Calculated properties

formula  space group  case  method  remark  result
pyrite-type silicon diphosphide  Pa3̄, No. 205  n-type carriers  HSE06 + spin-orbit coupling  -  Seebeck coefficient at 300 K and a carrier concentration of 1e+18 cm⁻³ 16 μV K⁻¹; Seebeck coefficient at 300 K and a carrier concentration of 1e+19 cm⁻³ 15 μV K⁻¹; Seebeck coefficient at 300 K and a carrier concentration of 1e+20 cm⁻³ 15 μV K⁻¹; Seebeck coefficient at 300 K and a carrier concentration of 1e+21 cm⁻³ -18 μV K⁻¹
LiCaN  Pnma, No. 62  -  r2SCAN  -  high-frequency edge of the phonon DOS 640 cm⁻¹; mean vibrational frequency 339 cm⁻¹; Debye temperature θD from the average phonon frequency 651 K; width of the widest forbidden frequency range between phonon bands 0 cm⁻¹; zero-point vibrational energy 63.1 meV atom⁻¹; isochoric specific heat capacity (298 K) 0.968 J g⁻¹ K⁻¹
Sr₄SbPO  I4mm, No. 107  at 300 K  r²SCAN+rVV10  -  κ_lat (a axis) 1.9 W m-1 K-1; lattice thermal conductivity along the b axis 1.9 W m-1 K-1; κ_lat (c axis) 1.3 W m-1 K-1
CuScZrSe₄  Imma, No. 74  -  r²SCAN + spin-orbit coupling  The undoped crystal's own electrons and holes change the coefficient by 10 μV/K or more up to 10¹⁹ per cm³ at 300 K, up to 10²⁰ at 600 K and up to 10²⁰ at 900 K, and the second set's often at heavier doping and lower temperature too. Those values, of which some even have their sign reversed, hang on the overlap, and on giving electrons and holes the same relaxation time. r2SCAN can close a real gap. HSE06 gives these bands a gap of 0.31 eV  intrinsic Saa(300 K) 26 μV K⁻¹; intrinsic Saa(600 K) 15 μV K⁻¹; intrinsic Saa(900 K) -8 μV K⁻¹; intrinsic b-axis thermopower at 300 K -57 μV K⁻¹; intrinsic b-axis thermopower at 600 K -33 μV K⁻¹; intrinsic b-axis thermopower at 900 K -21 μV K⁻¹
Hg₂SnSiP₄  I4̄, No. 82  -  r2SCAN  without LO-TO splitting  highest phonon wavenumber at q = 0 (without LO–TO splitting) 450 cm⁻¹
SrScO(AsO₄)  C2/c, No. 15  at 300 K  r2SCAN  -  single-grain lattice thermal conductivity κl (a axis, 100 nm grain) 2.5 W m-1 K-1; lattice thermal conductivity κL of an individual 100 nm crystallite along the b axis 2.0 W m-1 K-1; single-grain lattice thermal conductivity κl (c axis, 100 nm grain) 2.3 W m-1 K-1
Ho2O2Se  P-3m1  at 600 K  r2SCAN  -  median MFP of heat-carrying phonons 20 nm; median group speed of heat-conducting phonon modes 2.3 km s⁻¹; median lifetime of the phonons responsible for heat conduction 9.1 ps
Sb2TeS5  Cmcm  electrons  r²SCAN + spin-orbit coupling  The undoped crystal's own electrons and holes change the coefficient by 10 μV/K or more up to 10¹⁸ per cm³ at 600 K and up to 10¹⁹ at 900 K, and the second set's often at heavier doping and lower temperature too. Those values hang on the gap, and on giving electrons and holes the same relaxation time. r2SCAN usually makes a gap too narrow. HSE06 gives these bands a gap of 0.65 eV  Seebeck coefficient at 600 K and a carrier concentration of 1e+18 cm⁻³ -328 μV K⁻¹; Seebeck coefficient at 600 K and a carrier concentration of 1e+19 cm⁻³ -334 μV K⁻¹; Seebeck coefficient at 600 K and a carrier concentration of 1e+20 cm⁻³ -161 μV K⁻¹; Seebeck coefficient at 600 K and a carrier concentration of 1e+21 cm⁻³ -11 μV K⁻¹